| crystal | space group | case | method | remark | result |
|---|---|---|---|---|---|
| gaseous WH2 | - | name: tungsten dihydride | binary-encounter-Bethe (BEB) theory on G0W0 levels//ωB97X-D3(BJ) | not checked against measurements | k$_{ion}$ (Maxwellian electrons, k$_{BT}$ = 2 eV) 7.1e-16 m³/s; k$_{ion}$ (Maxwellian electrons, k$_{BT}$ = 3 eV) 4.2e-15 m³/s; k$_{ion}$ (Maxwellian electrons, k$_{BT}$ = 5 eV) 2e-14 m³/s; k$_{ion}$ (Maxwellian electrons, k$_{BT}$ = 10 eV) 7.9e-14 m³/s |
| monoclinic HfO$_{2}$ | - | nearest-neighbor Y$_{Hf}$–N$_{O}$ pair, charge -1, spin 1/2, on the O site with 4 Hf at a mean 2.20 Å, about C1 symmetry, nucleus: Y with 6 O at 2.14 to 2.32 Å and 1 N at 2.45 Å, part of the defect, 2.45 Å from the atom with the most spin | PBEsol on HSE06 geometries | this charge is never the stable one | net unpaired spin inside the atomic Voronoi polyhedron 0.031 electrons |
| short-circuited W(110)/Hf$_{0.5}$Zr$_{0.5}$O$_{2}$(001)/W(110) capacitor with a polar Pca2_1 film | - | 8 cation planes thick, ordered alloy, bcc W strained to fit the film, abrupt single-domain model, polarization counted from cubic fluorite, polarized from bottom to top, with one added H atom in the top electrode, one per 79 Å², neutral cell | PBEsol on r2SCAN+rVV10 geometries | not checked against measurements | added-H formation energy with H$_{2}$ at 0 K as reference, no corrections 0.30 eV |
| amorphous InZnO_x (In/Zn = 1/2) | - | O atom (neighbours Zn at 2.01 Å (which has 4 O), Zn at 2.03 Å (5 O), In at 2.05 Å (4 O), In at 2.25 Å (4 O); 2.44 Å from the defect) at an O vacancy (charge 0; the missing O was bonded to 4 In; nearest metals In at 1.7 Å, In at 1.8 Å, In at 2.5 Å, Zn at 2.9 Å and In at 2.9 Å) | r2SCAN with a full core hole | such values missed their lab check; a learned potential made the glass; includes a lasting rearrangement of the glass | oxygen K-edge absorption threshold shift ΔE relative to the same atom in the absence of the defect -0.37 eV; shift of the intensity-weighted mean energy of the O K-edge absorption vs. the same atom with the defect absent -0.06 eV |
| amorphous GaZnO_x (Ga/Zn = 1/1) | - | O atom (bonded to 2 Ga and 1 Zn; 2.93 Å from the defect) at an O vacancy (charge 0; the missing O was bonded to 2 Ga and 1 Zn; nearest metals Ga at 1.5 Å, Ga at 1.7 Å, Zn at 2.5 Å, Ga at 3.5 Å and Ga at 3.8 Å) | HSE06 on r2SCAN geometries | such values missed their lab check; a learned potential made the glass | nuclear quadrupole coupling constant C_Q of ¹⁷O 5.06 MHz |
| reaction of Zn(C$_{2}$H$_{5}$)(OH) with H$_{2}$O to form Zn(OH)$_{2}$ and C$_{2}$H$_{6}$ in the gas phase | - | - | CCSD(T)//ωB97X-D3(BJ) | the same calculation in ωB97M-V missed its lab check on activation energies; its basis overbinds saddles with such heavy atoms, so the barrier is probably too low | enthalpy of activation at 298 K (singlet pathway, from separated reactants) 81.3 kJ/mol |
| the reaction Mo(NH2)(PF3)3* → Mo(NH2)(PF3)2* + PF3* on Mo/N-terminated β-Mo2N(001) | - | - | rev-vdW-DF2 | this method missed its lab check; further bonds break past the saddle | E$_{a}$ from the adsorbed reactant 1.02 eV |
| amorphous mixed oxide of indium, gallium and zinc in the atomic proportions 3:1:1 | - | O atom (bonded to 2 In, 1 Ga and 1 Zn; to 1 In, 1 Ga and 1 Zn without the defect; 3.42 Å from the defect) at interstitial H (charge -1; as a hydroxyl; nearest metals Ga at 2.4 Å, Zn at 2.5 Å, In at 2.6 Å, In at 2.8 Å and In at 2.9 Å) | r2SCAN | not checked against measurements; a learned potential made the glass; it may ionize in a larger cell; metals trap two of the electrons, and in HSE06 such forms are almost never as stable as charge +1; includes a lasting rearrangement of the glass; without the cell's charged background, about 0.2 eV higher per unit of positive charge; with the core hole its sign may differ | O 1s binding energy shift in the initial-state approximation, relative to the O mean in the pristine film 0.01 eV; O 1s binding energy shift in the initial-state approximation, relative to the same atom without the defect 0.21 eV |
| polar orthorhombic HfO$_{2}$ (space group Pca2_1) with 3.12% of the cations replaced by Al and 1.56% of the anions replaced by H | - | stress-free, Hf$_{31}$AlO$_{63}$H SQS supercell, one configuration | HSE06 | - | direction-averaged clamped-strain static permittivity 20.9; low-frequency dielectric constant along [100], the long axis, at constant strain 18.3; static dielectric tensor component ε$_{22}$ at constant strain 22.7; ε$_{c}$ at fixed strain (static, polar axis) 21.8 |
| rhombohedral AlLaO$_{3}$ | - | nearest-neighbor H$_{i}$–H$_{i}$ pair, charge +2, Ci symmetry, local vibrational mode: the 2nd highest of 5, shared by the defect's H and H | HSE06 at r2SCAN's lattice | - | wave number within the harmonic approximation 3464 cm⁻¹ |
| RhAl | Pm-3m | P migration by the interstitial mechanism | RPBE + harmonic transition-state theory on rescaled r2SCAN geometries and vibrations | not checked against measurements; the small cell strains the interstitial, raising its energy; the small cell strains the saddle, raising its energy; most of the impurity would be trapped at vacancies, so a measured diffusivity would be lower | base-10 logarithm of the diffusivity D (m²/s) at 100 °C -14.2; base-10 logarithm of the diffusivity D (m²/s) at 400 °C -10.9; base-10 logarithm of the diffusivity D (m²/s) at 800 °C -9.4; Arrhenius activation energy E$_{a}$ of diffusion at 400 °C 0.54 eV; log10 of the diffusion pre-exponential factor D$_{0}$ (m²/s) at 400 °C -6.9 |
| low-density amorphous InGaZnO$_{4}$ (4.75 g/cm³) | - | In atom (with a share of the trapped electrons; neighbours O at 2.14, 2.16 and 2.18 Å; nearest metal In at 2.96 Å; 3.56 Å from the defect) at interstitial H (charge -1; as a hydroxyl; nearest metals In at 2.5 Å, Zn at 2.7 Å, Zn at 2.7 Å, In at 3.6 Å and Ga at 3.6 Å) | LAK on r2SCAN geometries | such values missed their lab check, which had only other elements; a learned potential made the glass; metals trap two of the electrons, and in HSE06 such forms are almost never as stable as charge +1 | C_Q(¹¹⁵In) -211 MHz; η (EFG) 0.66 |